{"compound": "(130)-oriented Ba2ZnSb2 surface", "space_group": "Ibam", "method": "r2SCAN", "specific surface energy [J/m2]": 0.45}
{"compound": "(01-13)-oriented Hf6C surface", "space_group": "P-3m1", "method": "r2SCAN", "specific surface energy [J/m2]": 2.01}
{"compound": "(100)-oriented Ca4Al2Si2O11 surface", "space_group": "C2", "method": "r2SCAN", "specific surface energy [J/m2]": 1.44}
{"compound": "(11-2)-oriented Cu13Si2 surface", "space_group": "P-1", "method": "r2SCAN+rVV10", "specific surface energy [J/m2]": 1.71}
{"compound": "(221)-oriented A15 V3Sb surface", "method": "r2SCAN", "specific surface energy [J/m2]": 2.31}
{"compound": "(132)-oriented Ca5Si2N6 surface", "space_group": "C2/m", "method": "r2SCAN", "specific surface energy [J/m2]": 1.15}
{"compound": "(111)-oriented YPb3 surface", "space_group": "Pm-3m", "method": "r2SCAN", "specific surface energy [J/m2]": 0.41}
{"compound": "SeO2", "space_group": "P42/mbc", "system": "(401) surface", "method": "r2SCAN+rVV10", "remark": "perhaps lowered by a distortion", "specific surface energy [J/m2]": 0.47}
{"compound": "(100)-oriented RaCu2O2 surface", "space_group": "I41/amd", "method": "r2SCAN", "specific surface energy [J/m2]": 0.63}
{"compound": "(103)-oriented Ag4Zn3 surface", "space_group": "I4/mmm", "method": "r2SCAN", "specific surface energy [J/m2]": 1.07}
{"compound": "(110)-oriented Gd3CuO6 surface", "space_group": "P-1", "method": "r2SCAN", "specific surface energy [J/m2]": 1.07}
{"compound": "(301)-oriented TiPt8 surface", "space_group": "I4/mmm", "method": "r2SCAN", "specific surface energy [J/m2]": 1.86}
{"compound": "CaY3In4", "space_group": "R-3m", "system": "(01-18) surface", "method": "r2SCAN+rVV10", "specific surface energy [J/m2]": 0.99}
{"compound": "(111)-oriented yttrium hexaboride surface", "space_group": "Pm-3m", "method": "r2SCAN", "specific surface energy [J/m2]": 1.42}
{"compound": "FeCoB", "space_group": "Fmmm", "system": "(021) surface", "method": "r2SCAN", "specific surface energy [J/m2]": 2.83}
{"compound": "(110)-oriented SrGe6N8 surface", "space_group": "Imm2", "method": "r2SCAN", "remark": "may be polar", "specific surface energy [J/m2]": 1.91}